Within DFT-r2SCAN, Mg on Nb's site next to a vacancy of Nb in Nb [Im-3m] (in the lowest form on its migration path) (remark: a rival form or path lies close; the same calculation in PBEsol missed its lab check) is found to have a relaxation volume of -5.5 Å³.
Within G0W0@ωB97X-D3(BJ)//ωB97X-D3(BJ), gaseous IrH2F2 (name: difluorodihydridoiridium) (remark: not checked against measurements) is found to have a binding energy of occupied level 13 (counted from the highest, with levels of like energy grouped) of 15.6 eV, a binding energy of occupied level 14 (counted from the highest, with levels of like energy grouped) of 16.8 eV, a binding energy of occupied level 15 (counted from the highest, with levels of like energy grouped) of 35.2 eV and a binding energy of occupied level 16 (counted from the highest, with levels of like energy grouped) of 35.8 eV.
Zn-substituted perovskite SrHfO3 (1 Zn on Sr sites per 8 formula units) (unstressed, space group Pm) was studied in HSE06 on r2SCAN+rVV10 geometries (remark: not checked against measurements), where its calculated band gap equals 5.80 eV.
A K dopant on a Ga site (K_Ga) in wurtzite gallium nitride (charge -2, atom: N with 3 Ga at 1.85 to 1.86 Å and 1 K at 2.41 Å, 2.4 Å from the defect) was studied in r2SCAN ΔSCF (remark: such values missed their lab check), where its core-level N 1s binding-energy shift (relative to the perfect crystal) equals -2.08 eV, its initial-state part of the N 1s shift (relative to the perfect crystal) equals -2.20 eV and its final-state (screening) part of the N 1s shift (relative to the perfect crystal) equals 0.12 eV.
the reaction H2* → 2 H* on Si-terminated tetragonal WSi2(112) precovered with 14.5 Si per nm² (1.24 nm² cell) was studied in rev-vdW-DF2 (remark: this method missed its lab check on clean surfaces' barriers; the surface itself rearranges; the layer rearranges into a lower form than its reference; an adsorbed state may be short-lived; the search may have missed a lower arrangement of the layer), where its activation barrier from the adsorbed reactant equals 0.53 eV.
An H atom (neighbours Ga at 1.68 Å (which has 3 O), Zn at 1.75 Å (3 O); nearest O at 2.79 and 2.98 Å) at an O vacancy holding one H (charge +1; as H on metal; the missing O was bonded to 1 Ga and 2 Zn; nearest metals Ga at 1.8 Å, Zn at 1.9 Å, Zn at 2.6 Å, Zn at 3.4 Å and Ga at 3.4 Å) in amorphous gallium-zinc oxide (1:2 Ga:Zn) was studied in LAK on r2SCAN geometries (remark: such values missed their lab check, which had only other elements; a learned potential made the glass), where its quadrupole coupling C_Q of ²H equals 0.072 MHz and its field-gradient asymmetry η equals 0.27.
ZrO2:Eu (12.5 cat%) in the monoclinic P21/c phase with compensating V_O on 3.12% of sites (stress-free, Zr28Eu4O62 SQS supercell, one configuration) was studied in r2SCAN+rVV10 (remark: not checked against measurements), where its Hill bulk modulus equals 176 GPa and its Hill shear modulus equals 83 GPa.
the gas-phase ligand exchange Cu(P(CH3)3)Cp + Al(CH3)3 → Cu(P(CH3)3)(CH3) + Al(CH3)2Cp was studied in PBE0-D3(BJ)//ωB97X-D3(BJ) (remark: not checked against measurements), where its transition-state enthalpy at 298 K (relative to the separated reactants, singlet path, step 1 of 2) equals -38.4 kJ/mol.
Within DFT-r2SCAN, an O atom (bonded to 3 Ga; 2.92 Å from the defect) at an O vacancy (charge 0; the missing O was bonded to 4 Ga; nearest metals Ga at 2.0 Å, Ga at 2.1 Å, Ga at 2.3 Å, Ga at 2.3 Å and Ga at 3.1 Å) in Ga2O3 (amorphous) (remark: such values missed their lab check; a learned potential made the glass) is found to have a quadrupole coupling C_Q of ¹⁷O of 5.83 MHz and a field-gradient asymmetry η of 0.30.
An O atom (bonded to 1 In, 1 Ga and 1 Zn; 3.23 Å from the defect) at interstitial H (charge -1; as a hydroxyl; nearest metals In at 2.4 Å, Ga at 2.5 Å, In at 2.8 Å, In at 2.8 Å and In at 3.2 Å) in amorphous In-Ga-Zn-O (In:Ga:Zn = 2:1:1) was studied in DFT-r2SCAN (remark: such values missed their lab check; a learned potential made the glass; it may ionize in a larger cell; metals trap two of the electrons, and in HSE06 such forms are almost never as stable as charge +1; includes a lasting rearrangement of the glass), where its quadrupole coupling C_Q of ¹⁷O equals -5.27 MHz and its field-gradient asymmetry η equals 0.83.
Within DFT-r2SCAN, interstitial H in amorphous In-Ga-Sn-Zn oxide (In:Ga:Sn:Zn = 2:1:1:2) (charge -1, as a hydroxyl whose O is bonded to Sn at 2.08 Å, Zn at 2.08 Å, In at 2.43 Å, with the next O 1.58 Å from H) (remark: a learned potential made the glass; this method's wavenumbers just missed their lab check) is found to have a harmonic O-H stretch wavenumber of 2689 cm-1, a O-H bond length of 1.017 Å and a Bader charge of H of 0.61 e.
Within optB88-vdW//rev-vdW-DF2, the reaction SiH2I2* → SiHI2* + H* on Ni/Si-terminated NiSi(111) precovered with 5.2 I per nm² (1.16 nm² cell) (remark: the same calculation in rev-vdW-DF2 missed its lab check on clean surfaces' barriers; the layer rearranges into a higher form than its reference, and a lower one may exist; an adsorbed state may be short-lived) is found to have a reverse activation barrier from the separately adsorbed products of 0.62 eV.
Within r2SCAN on HSE06 geometries, a pair made of a substitutional B atom and an interstitial Ni atom (B_Si–Ni_i) in silicon-I (charge 0, spin 1/2, about Cs symmetry, nucleus: Si with 4 Si at 2.36 to 2.44 Å and 1 Ni at 2.44 Å, 2.44 Å from the atom with the most spin, mean of 2 alike) (remark: another electronic state than HSE06's; the isotropic part lacks core polarization) is found to have an isotropic ²⁹Si hyperfine coupling a of -11.5 MHz and an axial ²⁹Si hyperfine coupling b (A∥ = a + 2b) of -5.09 MHz.
SiI2 adsorbed on Si-terminated Mo3Si(110) precovered with 14.8 N per nm² (1.35 nm² cell) was studied in RPBE//rev-vdW-DF2 (remark: the same calculation in rev-vdW-DF2 missed its lab check on clean surfaces; the surface itself rearranges; the layer rearranges into a lower form than its reference; the layer has a lower arrangement that the search missed; may include a further rebuilding of the surface), where its adsorption energy (negative if bound) equals 0.57 eV.
A pair made of a F dopant on an O site and a F dopant on an O site (F_O–F_O) in cubic scandium oxide (global-minimum configuration found for each charge state) was studied in DFT-r2SCAN (remark: not checked against measurements), where its relaxation volume (charge 0) equals 5.1 Å³, its slope of the formation energy with tensile biaxial strain in the (001) plane (charge 0, minimum over orientations) equals -90 meV/%, its slope of the formation energy with tensile biaxial strain in the (001) plane (charge 0, maximum over orientations) equals -20 meV/%, its slope of the formation energy with tensile strain under uniaxial stress along [110] (charge 0, minimum over orientations) equals -55 meV/% and its slope of the formation energy with tensile strain under uniaxial stress along [110] (charge 0, maximum over orientations) equals -8 meV/%.
clean hexagonal La2O3(0001) after uptake of 0.8 HCl/nm² (1.20 nm² surface cell) was studied in rev-vdW-DF2//r2SCAN+rVV10, where its shift of the vacuum level from the unmodified surface (against the potential deep in the slab) equals 0.40 eV.
Within DFT-HSE06, interstitial O near the interface of amorphous Al2O3 on amorphous InGa3Zn2O8 (4.4 Å into the amorphous InGa3Zn2O8 from interface 1, bonded to 1 In + 2 O at charge +2, bonded to 1 Ga + 1 In + 1 Zn at charge -2) (remark: one site in one model; the defect moves or rebonds away from this site; its depth differs with its charge; this method missed its lab check) is found to have an effective correlation energy U (charge 0) of 0.84 eV and an effective correlation energy U (charge -1) of -0.82 eV.
gaseous SnEtCl3 (name: trichloro(ethyl)tin) was studied in G0W0@ωB97X-D3(BJ)//ωB97X-D3(BJ), where its binding energy of occupied level 1 (counted from the highest, with levels of like energy grouped) equals 11.1 eV.
Within optB88-vdW//rev-vdW-DF2, the reaction Ti(N(CH3)2)Cl* → Ti(N(CH3)2)* + Cl* on Si/Ti-terminated C54-TiSi2(131) (axes a < b < c) (remark: this method puts whole depositions too far uphill) is found to have a reaction energy (each species adsorbed separately) of 1.05 eV.
Within r2SCAN with half a core hole, an O atom (neighbours Ga at 1.86 Å (which has 4 O), Ga at 1.89 Å (5 O), Zn at 2.04 Å (4 O)) in amorphous gallium-zinc oxide (5:1 Ga:Zn) (pristine, quenched model 2, 1 eV broadening, energies calibrated against the measured ZnO peak) (remark: such values missed their lab check; a learned potential made the glass) is found to have an onset of the O K-edge absorption (where the cross-section reaches 0.25 Mb) of 532.59 eV, a centroid of the O K-edge absorption (over 528 to 548 eV) of 538.84 eV, a peak energy of the O K-edge absorption (1st of 3 peaks) of 535.3 eV, a peak energy of the O K-edge absorption (2nd of 3 peaks) of 537.5 eV and a peak energy of the O K-edge absorption (3rd of 3 peaks) of 540.4 eV.
Within RPBE, NbAl3 [I4/mmm] (D022 structure, under a constant hydrostatic pressure of 4 GPa, in tension along [100], other stresses relaxed, stress and strain counted from the hydrostatic state) is found to have a true tensile stress (at 1% tensile strain) of 2.14 GPa, a true tensile stress (at 2.5% tensile strain) of 5.29 GPa, a true tensile stress (at 5% tensile strain) of 10.3 GPa, a true tensile stress (at 7.5% tensile strain) of 14.8 GPa, a true tensile stress (at 10% tensile strain) of 18.7 GPa and a true tensile stress (at 12.5% tensile strain) of 21.6 GPa.
Pd_4 cluster on the clean ZrN(100) surface (lowest-energy flat-lying configuration) was studied in r2SCAN+rVV10 (remark: the flat form isn't level), where its shortest Pd-Pd distance within the cluster equals 2.62 Å, its shortest distance to a surface N atom equals 2.05 Å, its net Bader charge on the cluster equals -1.62 e, its net Hirshfeld spin moment on the cluster equals 0.0 μB and its adhesion energy against the free cluster frozen in this shape (positive if bound) equals 9.11 eV.
Within DD-PBE0 on HSE06 geometries, a Rh dopant on a Ge site (Rh_Ge) in rutile germanium dioxide [P4_2/mnm, tetragonal] (charge 0, spin 1/2, about D2h symmetry, nucleus: O with 3 Ge at 1.88 to 1.91 Å, 3.93 Å from the atom with the most spin, mean of 8 alike) is found to have an isotropic ¹⁷O hyperfine coupling a of -0.62 MHz, an axial ¹⁷O hyperfine coupling b (A∥ = a + 2b) of -0.58 MHz, a quadrupole coupling eQVzz/h of ¹⁷O of 7.99 MHz and a net spin on the atom (in its Voronoi cell) of 0.002 electrons.
Within PBEsol on r2SCAN geometries, an extra Zn atom in borophosphosilicate glass with three B and two P to 14 Si (Fermi level at mid-gap) (remark: not checked against measurements; the glass is a bond-switching model; no lower charge was tried) is found to have a most stable charge state of 0.00 e.